Computed values

Task: estimate the r²SCAN result for Cu3AgF6 [#12].
Answer: avg. on-site spring constant k of Ag 45 N/m, avg. on-site spring constant k of Cu 172 N/m and avg. on-site spring constant k of F 85 N/m

Q: What does r2SCAN+U give for monoclinic double perovskite strontium cobalt tungstate?
A: The avg. on-site spring constant k of Sr is 103 N/m, the avg. on-site spring constant k of Co is 170 N/m, the avg. on-site spring constant k of W is 628 N/m and the avg. on-site spring constant k of O is 201 N/m.

Q: What does r²SCAN give for Ga2AlCrS6 [C2/c]?
A: The avg. on-site spring constant k of Ga is 181 N/m, the avg. on-site spring constant k of Al is 132 N/m, the avg. on-site spring constant k of Cr is 188 N/m and the avg. on-site spring constant k of S is 156 N/m.

Q: What does r2SCAN+U give for Cr2O3 (chromium sesquioxide) [#167]?
A: The avg. on-site spring constant k of Cr is 355 N/m and the avg. on-site spring constant k of O is 253 N/m.

Task: estimate the r²SCAN result for KH3F4 [R-3c].
Answer: avg. on-site spring constant k of K 43 N/m, avg. on-site spring constant k of H 199 N/m and avg. on-site spring constant k of F 203 N/m

Task: estimate the r2SCAN+U result for CoRb2F4 [#139].
Answer: avg. on-site spring constant k of Rb 48 N/m, avg. on-site spring constant k of Co 204 N/m and avg. on-site spring constant k of F 75 N/m

Q: What does r²SCAN give for SnAgLa3S7 [#173]?
A: The avg. on-site spring constant k of Ag is 92 N/m, the avg. on-site spring constant k of La is 102 N/m, the avg. on-site spring constant k of Sn is 242 N/m and the avg. on-site spring constant k of S is 107 N/m.

Task: estimate the r²SCAN result for RhAgS2 [#11].
Answer: avg. on-site spring constant k of Ag 79 N/m, avg. on-site spring constant k of Rh 295 N/m and avg. on-site spring constant k of S 195 N/m

Q: What does r²SCAN give for AlSO4F [#15]?
A: The avg. on-site spring constant k of Al is 333 N/m, the avg. on-site spring constant k of S is 1323 N/m, the avg. on-site spring constant k of O is 416 N/m and the avg. on-site spring constant k of F is 186 N/m.

Task: estimate the r2SCAN+U result for MgFeSe2O8 [#119].
Answer: avg. on-site spring constant k of Mg 73 N/m, avg. on-site spring constant k of Fe 110 N/m, avg. on-site spring constant k of Se 947 N/m and avg. on-site spring constant k of O 270 N/m

Task: estimate the r²SCAN result for perovskite-type Rh3NdB.
Answer: avg. on-site spring constant k of Nd 143 N/m, avg. on-site spring constant k of Rh 148 N/m and avg. on-site spring constant k of B 178 N/m

Q: What does r²SCAN give for Rh2SrGe2 [#139]?
A: The avg. on-site spring constant k of Sr is 77 N/m, the avg. on-site spring constant k of Rh is 190 N/m and the avg. on-site spring constant k of Ge is 164 N/m.

Q: What does r²SCAN give for anticotunnite dilithium oxide?
A: The avg. on-site spring constant k of Li is 94 N/m and the avg. on-site spring constant k of O is 146 N/m.

Q: What does r2SCAN+U give for O3-NaCrO2 [R-3m]?
A: The avg. on-site spring constant k of Na is 83 N/m, the avg. on-site spring constant k of Cr is 357 N/m and the avg. on-site spring constant k of O is 214 N/m.

Task: estimate the r²SCAN result for AlNiMnTi [#216].
Answer: avg. on-site spring constant k of Ti 197 N/m, avg. on-site spring constant k of Mn 206 N/m, avg. on-site spring constant k of Ni 167 N/m and avg. on-site spring constant k of Al 170 N/m

Q: What does r2SCAN+rVV10 give for Eu3As2S8 [R-3c]?
A: The avg. on-site spring constant k of Eu is 72 N/m, the avg. on-site spring constant k of As is 301 N/m and the avg. on-site spring constant k of S is 107 N/m.

Task: estimate the r²SCAN result for CoHoSi2 [#63].
Answer: avg. on-site spring constant k of Ho 121 N/m, avg. on-site spring constant k of Co 196 N/m and avg. on-site spring constant k of Si 154 N/m

Task: estimate the r²SCAN result for cupric molybdate-III.
Answer: avg. on-site spring constant k of Cu 190 N/m, avg. on-site spring constant k of Mo 682 N/m and avg. on-site spring constant k of O 244 N/m

Q: What does r²SCAN give for Sm3SbO7 [#63]?
A: The avg. on-site spring constant k of Sm is 214 N/m, the avg. on-site spring constant k of Sb is 577 N/m and the avg. on-site spring constant k of O is 191 N/m.

Task: estimate the r²SCAN result for K2ZnO2 [Ibam].
Answer: avg. on-site spring constant k of K 48 N/m, avg. on-site spring constant k of Zn 177 N/m and avg. on-site spring constant k of O 116 N/m

Task: estimate the r2SCAN+rVV10 result for GaNaTe2 [#140].
Answer: avg. on-site spring constant k of Na 14 N/m, avg. on-site spring constant k of Ga 122 N/m and avg. on-site spring constant k of Te 89 N/m

Task: estimate the r2SCAN+U+rVV10 result for NH4FeBr3 [P1].
Answer: avg. on-site spring constant k of N 1028 N/m, avg. on-site spring constant k of H 258 N/m, avg. on-site spring constant k of Fe 83 N/m and avg. on-site spring constant k of Br 57 N/m

Q: What does r2SCAN+rVV10 give for ordered Mg0.5Hg0.5Se [#11]?
A: The avg. on-site spring constant k of Mg is 63 N/m, the avg. on-site spring constant k of Hg is 97 N/m and the avg. on-site spring constant k of Se is 106 N/m.

Task: estimate the r2SCAN+U result for K2Co3V2O10H2 [#12].
Answer: avg. on-site spring constant k of K 50 N/m, avg. on-site spring constant k of Co 171 N/m, avg. on-site spring constant k of V 766 N/m, avg. on-site spring constant k of O 256 N/m and avg. on-site spring constant k of H 266 N/m

Q: What does r²SCAN give for LaGeSbO6 [P312]?
A: The avg. on-site spring constant k of La is 151 N/m, the avg. on-site spring constant k of Ge is 421 N/m, the avg. on-site spring constant k of Sb is 627 N/m and the avg. on-site spring constant k of O is 231 N/m.

Q: What does r2SCAN+rVV10 give for ZnBa2Si2S7 [#15]?
A: The avg. on-site spring constant k of Ba is 63 N/m, the avg. on-site spring constant k of Zn is 120 N/m, the avg. on-site spring constant k of Si is 309 N/m and the avg. on-site spring constant k of S is 147 N/m.

Task: estimate the r2SCAN+U result for VMgSi2O6 [#15].
Answer: avg. on-site spring constant k of Mg 164 N/m, avg. on-site spring constant k of V 249 N/m, avg. on-site spring constant k of Si 743 N/m and avg. on-site spring constant k of O 337 N/m

Q: What does r2SCAN+rVV10 give for Bi3Te2S [P-3m1]?
A: The avg. on-site spring constant k of Bi is 78 N/m, the avg. on-site spring constant k of Te is 69 N/m and the avg. on-site spring constant k of S is 58 N/m.

Q: What does r²SCAN give for MgBiIO6 [#149]?
A: The avg. on-site spring constant k of Bi is 142 N/m, the avg. on-site spring constant k of Mg is 193 N/m, the avg. on-site spring constant k of I is 850 N/m and the avg. on-site spring constant k of O is 212 N/m.

Task: estimate the r²SCAN result for TaMg2N3 [#15].
Answer: avg. on-site spring constant k of Mg 159 N/m, avg. on-site spring constant k of Ta 539 N/m and avg. on-site spring constant k of N 266 N/m

Q: What does r²SCAN give for LaGaOS2 [Pca21]?
A: The avg. on-site spring constant k of La is 169 N/m, the avg. on-site spring constant k of Ga is 192 N/m, the avg. on-site spring constant k of O is 130 N/m and the avg. on-site spring constant k of S is 139 N/m.

Task: estimate the r2SCAN+rVV10 result for Gd2Cl3 (gadolinium sesquichloride) [#12].
Answer: avg. on-site spring constant k of Gd 120 N/m and avg. on-site spring constant k of Cl 72 N/m